With ωB97X-D3(BJ), we obtain for gaseous ZrCl3(NHMe)⁻ (doublet, anion of: trichloro(methylamido)zirconium) a Hirshfeld atomic charge of Zr of 0.37 e, a per-atom Cl Hirshfeld charge of -0.36 e, a Hirshfeld charge on the methylamido ligand of -0.27 e, a Zr Hirshfeld spin population of 0.83, a Hirshfeld spin density on each chlorine atom of 0.04 and a Hirshfeld spin population on the methylamido ligand of 0.05. Calculations on gaseous ZrCl(OEt)⁺ (doublet, cation of: chloro(ethoxo)zirconium) with ωB97X-D3(BJ) yield a Hirshfeld atomic charge of Zr of 1.06 e, a Hirshfeld atomic charge of Cl of -0.09 e, a Hirshfeld group charge q(OEt) of 0.03 e, a Zr Hirshfeld spin population of 0.98, a Cl Hirshfeld spin population of 0.01 and an ethoxy group spin population (Hirshfeld) of 0.01.